Simulation summary

CoFe (space group Pm-3m) by DFT-r2SCAN -> density of states within about 0.2 eV of the Fermi level 0.335 states/eV per atom, mean Fermi velocity 6.157 10⁵ m/s, spin polarisation near the Fermi level -16.03 %, shear modulus (Hill average) 117.6 GPa, Young's modulus (Hill average) 294.6 GPa, largest spin moment on one atom 3.087 μB [measured: ordered moment 2.9 μB (for Fe)]
LiY3Pd2Cd2 (space group R-3m) by revPBE -> density of states within about 0.2 eV of the Fermi level 0.888 states/eV per atom
MgLiSn (space group F-43m), +3% uniaxial strain along [111] by DFT-PBE -> density of states within about 0.2 eV of the Fermi level 0.435 states/eV per atom, mean Fermi velocity 8.198 10⁵ m/s
MnSi (space group P63/mmc), started as NiAs type by DFT (LDA) -> density of states within about 0.2 eV of the Fermi level 0.956 states/eV per atom, mean Fermi velocity 2.880 10⁵ m/s, largest spin moment on one atom 0.000 μB [measured: MnSi (B20, P213): ordered moment 0.4 μB (for Mn, approximate, helical ordered state)]
CsScBr2Cl (space group P4/mmm), (110) in-plane biaxial strain of +1.5% by rev-vdW-DF2 -> density of states within about 0.2 eV of the Fermi level 0.601 states/eV per atom, energy relative to the unstrained cell 2.081 meV/atom, mean in-plane stress, positive in tension 0.859 GPa
MoSiC2 (space group P3m1) by DFT (LDA) -> density of states within about 0.2 eV of the Fermi level 0.307 states/eV per atom, mean Fermi velocity 3.553 10⁵ m/s
PtPdSi (space group F-43m), +3% [001] uniaxial strain, lateral dimensions fixed by DFT (LDA) -> density of states within about 0.2 eV of the Fermi level 0.397 states/eV per atom, mean Fermi velocity 7.175 10⁵ m/s, energy relative to the unstrained cell 5.567 meV/atom, uniaxial stress, positive in tension 4.803 GPa
MoReSe4 (space group Cm), using the MoReS4 cell parameters by DFT (LDA) -> density of states within about 0.2 eV of the Fermi level 0.332 states/eV per atom
MgHgZn2 (space group Fm-3m), using the MgAuZn2 cell parameters by DFT-PBEsol -> density of states within about 0.2 eV of the Fermi level 0.282 states/eV per atom, mean Fermi velocity 11.94 10⁵ m/s
Cd4S3Se (space group C2/m) by PBE+D3 -> density of states within about 0.2 eV of the Fermi level 0.062 states/eV per atom
HfZr5Au2Ag (space group Fmm2), (001) in-plane biaxial strain of +4.5% by DFT-PBEsol -> density of states within about 0.2 eV of the Fermi level 0.735 states/eV per atom, energy relative to the unstrained cell 22.53 meV/atom, mean in-plane stress, positive in tension 3.901 GPa
HfSnSe4 (space group P-4m2) by DFT-r2SCAN -> density of states within about 0.2 eV of the Fermi level 0.148 states/eV per atom
MgPbBi2 (space group P4/mmm) by DFT-PBEsol -> density of states within about 0.2 eV of the Fermi level 0.498 states/eV per atom, mean Fermi velocity 9.442 10⁵ m/s
LiLu2Pt (space group Fm-3m) by DFT (LDA) -> density of states within about 0.2 eV of the Fermi level 0.723 states/eV per atom, mean Fermi velocity 3.130 10⁵ m/s
Zr3Sn (space group Fm-3m) by DFT-r2SCAN -> density of states within about 0.2 eV of the Fermi level 1.505 states/eV per atom, mean Fermi velocity 2.278 10⁵ m/s
Li3Mn2Zn3 (space group P4mm) by DFT-PBEsol -> density of states within about 0.2 eV of the Fermi level 0.655 states/eV per atom, spin polarisation near the Fermi level -44.05 %, largest spin moment on one atom 3.582 μB
Zr4WC5 (space group R-3m), ε_[0001] = +2.4%, uniaxial by DFT-PBE -> density of states within about 0.2 eV of the Fermi level 0.226 states/eV per atom
TiPdGe2 (space group Pmn2_1) by DFT-PBE -> density of states within about 0.2 eV of the Fermi level 0.350 states/eV per atom
CaLi2Si2 (space group I4/mmm), at 6 GPa by DFT-PBEsol -> density of states within about 0.2 eV of the Fermi level 0.282 states/eV per atom
GaBNSb (space group Pmm2), at 1.5 GPa by revPBE -> density of states within about 0.2 eV of the Fermi level 0.223 states/eV per atom
Hf2Zr (space group P-3m1), at 1 GPa by DFT-PBEsol -> density of states within about 0.2 eV of the Fermi level 0.863 states/eV per atom
TiSnS3Te (space group P3m1), +1% biaxial strain in the (0001) plane, other dimensions held by DFT (LDA) (remark: doubtful) -> density of states within about 0.2 eV of the Fermi level 0.187 states/eV per atom
platinum monogermanide (space group F-43m) by DFT-PBE -> density of states within about 0.2 eV of the Fermi level 0.424 states/eV per atom, mean Fermi velocity 9.418 10⁵ m/s
CuGaOTe (space group P3m1), at 4.5 GPa by DFT-PBEsol -> density of states within about 0.2 eV of the Fermi level 0.475 states/eV per atom, mean Fermi velocity 4.609 10⁵ m/s
GaAl2NAs2 (space group Imm2) by revTPSS -> density of states within about 0.2 eV of the Fermi level 0.025 states/eV per atom
TiTaNb2N4 (space group P3m1), (0001) in-plane biaxial strain of +1.5% by DFT-r2SCAN -> density of states within about 0.2 eV of the Fermi level 0.293 states/eV per atom, energy relative to the unstrained cell 10.61 meV/atom, mean in-plane stress, positive in tension 10.56 GPa
ZrNb2N3 (space group P-3m1), using the TaNb2N3 cell parameters by DFT-r2SCAN -> density of states within about 0.2 eV of the Fermi level 0.411 states/eV per atom
NiZnSb (space group F-43m), +1.5% uniaxial strain along [111] by rev-vdW-DF2 -> density of states within about 0.2 eV of the Fermi level 0.370 states/eV per atom, mean Fermi velocity 8.450 10⁵ m/s
VSnS4, two-dimensional (2D) nanosheet, under an in-plane biaxial strain of -2% by DFT-PBEsol -> density of states within about 0.2 eV of the Fermi level 0.471 states/eV per atom, spin polarisation near the Fermi level 30.54 %, largest spin moment on one atom 0.495 μB, energy relative to the unstrained cell 8.433 meV/atom, mean in-plane stress, positive in tension -1.800 N/m
ZrWSiN (space group R3m) by revPBE -> density of states within about 0.2 eV of the Fermi level 0.610 states/eV per atom, mean Fermi velocity 3.555 10⁵ m/s
η2-AlCu (space group C2/m), +1.2% biaxial strain in the (001) plane by PW91 -> density of states within about 0.2 eV of the Fermi level 0.204 states/eV per atom
ZrSi2 (space group Cmcm), +2.4% biaxial strain in the (001) plane by DFT-PBE -> density of states within about 0.2 eV of the Fermi level 0.274 states/eV per atom, energy relative to the unstrained cell 14.41 meV/atom, mean in-plane stress, positive in tension 5.412 GPa